Calculated properties

AgCuAl6 (Fm-3m), neutral Al vacancy, 32-atom cell by MS-PBEl → density of states within about 0.4 eV of the Fermi energy 0.351 states/eV per atom